Calculated properties

Crystal & Symmetry & Case & Functional & Remark & Result \\
\hline
3C-SiC & F-43m & Fe on Si's site, 3C polytype, charge 0, spin 2, about C3v symmetry, nucleus: Fe with 4 C at 1.97 to 1.99 Å, part of the defect and with the most spin & HSE06 & may be spin-contaminated & ∫(ρ↑ − ρ↓) dV over the atom's Voronoi cell 3.628 electrons; atomic s spin population ρ$_{s}$ (PAW sphere) 0.024 electrons; N$_{p}$↑ − N$_{p}$↓ in the atom's PAW sphere 0.092 electrons; atomic d spin population ρ$_{d}$ (PAW sphere) 3.389 electrons \\
amorphous ternary oxide containing gallium and zinc in a mole ratio of 2 to 1 & - & O atom (bonded to 3 Ga; 3.09 Å from the defect) at an O vacancy holding one H (charge +1; as H on metal; the missing O was bonded to 3 Ga; nearest metals Ga at 1.8 Å, Ga at 1.9 Å, Ga at 2.9 Å, Ga at 3.5 Å and Zn at 3.5 Å) & HSE06 on r2SCAN geometries & such values missed their lab check; a learned potential made the glass & oxygen-17 quadrupolar coupling C_Q 5.69 MHz \\
hydroxylated alpha-Al$_{2}$O$_{3}$ (0001) carrying 15.3 × 10¹⁴ bridging OH/cm² & - & band of the O-H stretch of hydrogen-bonded OH bonded to two Al and Ru (one mode per cell) at the reacting site after the step Ru(dmbd)(CO)3 → Ru(dmbd)(CO)2* + CO (dmbd = 2,3-dimethylbutadiene), A$_{cell}$ = 1.4 nm² & r2SCAN+rVV10 & such values missed their lab check in r2SCAN+rVV10; the product may have lower forms & harm. freq. 3452 cm-1; harmonic frequency ω of the deuterated analog (D for H) 2513 cm-1 \\
antipolar orthorhombic (Pbca) Hf0.5Zr0.5O2 & - & clamped to the polar phase's (011) plane at -1% biaxial strain, in its own lowest orientation, one quasi-random Hf16Zr16O64 cell & r2SCAN+rVV10 & not checked against measurements & ΔE vs. polar Pca21 film -19.2 meV per formula unit \\
amorphous mixed oxide of indium, gallium and zinc in the atomic proportions 2:2:1 & - & O atom (of a hydroxyl; neighbours Ga at 1.86 Å (which has 4 O), In at 2.09 Å (6 O); H at 1.034 Å; 1.03 Å from the defect) at interstitial H (charge +1; as a hydroxyl; nearest metals Ga at 2.5 Å, Ga at 2.5 Å, In at 2.6 Å, Ga at 2.7 Å and In at 3.1 Å), 1 eV line broadening, absolute energy scale set by the measured peak of ZnO & r2SCAN with half a core hole & not checked against measurements; a learned potential made the glass & O K-edge XAS peak cross-section (1st of 3 peaks) 0.97 Mb; oxygen K-edge photoabsorption cross section at peak 2 of 3 1.10 Mb; O K-edge NEXAFS cross section at the 3rd of 3 maxima 1.18 Mb \\
gaseous H2NO & - & name: aminoxyl radical & binary-encounter-Bethe (BEB) theory on G0W0 levels//ωB97X-D3(BJ) & not checked against measurements & electron energy at the peak of the ionisation cross section 90 eV \\
amorphous ternary oxide containing gallium and zinc in a mole ratio of 1 to 5 & - & O atom (neighbours Zn at 1.91 Å (which has 4 O), Zn at 1.97 Å (4 O), Zn at 1.99 Å (4 O), Zn at 2.05 Å (5 O)), defect-free, melt-quenched sample 1, broadened by 1 eV, energy scale aligned to the experimental peak of ZnO & r2SCAN with half a core hole & such values missed their lab check; a learned potential made the glass & rising-edge energy at 0.25 Mb in the O K-edge absorption spectrum 531.80 eV; O K-edge XAS centroid (528–548 eV) 538.94 eV; position of the 1st of 2 absorption peaks at the O K edge 534.7 eV; O K-edge NEXAFS peak energy (2nd peak out of 2) 537.4 eV \\
F-terminated Ge(100)-(2×1) (one F per dimer atom) & - & etch step (*Ge)2(*GeF)GeF + NH3(g) → (*Ge)2(*GeF)Ge(NH2) + HF(g) (NH3 replacing F), 1.28 nm² slab model & r2SCAN+rVV10 & its k-points omit Γ, so the gap may be too wide & position of the slab's highest filled level prior to reaction, with the vacuum level set to zero -7.30 eV; lowest unoccupied orbital energy of the initial slab on the absolute vacuum scale -5.94 eV; E$_{HOMO}$ of the reacted slab (E$_{vac}$ = 0, any gas product removed) -6.74 eV; vacuum-referenced energy of the slab's lowest unoccupied state after reaction and desorption of any volatile product -5.39 eV \\